With rev-vdW-DF2, we obtain for the Ge_Ni defect 0.2 Å beneath the Al/Ni-terminated (110) surface of NiAl (relaxed Ge position: off-site) (remark: this method missed its lab check on pure metals) an energy to replace one nickel atom with germanium, using solid germanium and ferromagnetic solid nickel as reservoirs of 0.51 eV and a segregation energy relative to the equivalent site 4.2 Å below the surface (negative if this site is favored) of -1.95 eV.

With RPBE-D3//r²SCAN+rVV10, we obtain for ClF3 adsorbed on β-Si3N4(0001) with 6.0 NH2 and 6.0 NH per nm² (coverage 0.67 per nm², reacted: split into F2Cl (unbound) and F (on N), 1 Cl-F bond opened) (remark: not checked against measurements; other products may be lower) a ΔE_ads, reactive, from the gas phase (exothermic < 0) of -1.95 eV.

Calculations on the gas-phase dissociation RhCp(CO)(N2) → RhCp(N2) + CO with B2GP-PLYP-D3(BJ)//ωB97X-D3(BJ) (remark: not checked against measurements; a ground state's spin is unsure) yield an energy required to break the bond at T = 0 K of 2.58 eV.

Calculations on Cu(111) with adsorbed Al(CH3)3Cl with RPBE//rev-vdW-DF2 (remark: the same calculation in rev-vdW-DF2 missed its lab check) yield an energy of formation from Al(s), CH4(g), HCl(g) and H2(g) of 1.66 eV.